Task: estimate the r2SCAN+rVV10 result for monolayer NbOI2 in the NbOI2-type structure (at +4% biaxial strain, uniform polarization reversal at fixed lattice) (remark: not checked against measurements).
Answer: ferroelectric switching barrier 170.83 meV per 8-atom cell